Computed values

[DFT (PBEsol)] Hg2Zn3S5 (space group R3m): lowest optical-branch frequency at the BZ center (negative for an imaginary mode) = 22.56 cm^-1
[rigid-ion Morse (force field)] Sr2CaSn3O9 (space group Pm, monoclinic): lowest optical-branch frequency at the BZ center (negative for an imaginary mode) = 49.60 cm^-1